Q: What does r2SCAN give for a Ni substitutional on Fe (Ni_Fe) in FeSb3 [Im-3, no. 204] (1 in every 8 substituted) (remark: doubtful)?
A: The average DOS within approximately ±0.4 eV of the Fermi level is 0.397 states/eV per atom, the spin polarization near EF is -78.50 % and the total spin moment ms of the cell is 5.984 μB.